First-principles data

Within DFT (r2SCAN), GaCuGe2P4 (P-42c) is found to have a net magnetic moment μ of 0.00 Bohr magnetons per atom.

Within hybrid DFT (HSE06), Ca2H3Br (P-3m1) is found to have a computed minimum vertical gap between the valence and conduction bands of 2.84 eV.